First-principles data

Q: What does DFT (r2SCAN) give for Sr₂PtAu₂ [C2/m]?
A: The bare intraband plasma frequency ħω_p is 3.34 eV, the lowest bare plasma energy over all polarisations is 2.89 eV, the energy of the lowest plasmon mode is 7.46 eV, the solar absorptance of an opaque sample is 53 %, the luminous transmittance of a 10 nm thick film is 38 % and the spectral width of the indefinite-permittivity range is 0.00 eV.

Task: estimate the r2SCAN+U result for Cr(PO4)F [C2/c].
Answer: bulk modulus B0 83 GPa

Task: estimate the r2SCAN+rVV10 result for La10NiSb5 [Pmc21].
Answer: formation energy -1.03 eV atom⁻¹

Task: estimate the DFT (r2SCAN) result for KHgPd₂F₈ [P-1].
Answer: intraband plasma frequency 0.49 eV, vF,rms 0.96 ×10⁵ m/s, ρ·λ 214 ×10⁻¹⁶ Ω m², smallest intraband plasma frequency 0.06 eV, highest plasma frequency ωp in any direction 0.81 eV and electrical resistivity times electron mean free path (ρ·λ) for transport along the best axis 79.2 ×10⁻¹⁶ Ω m²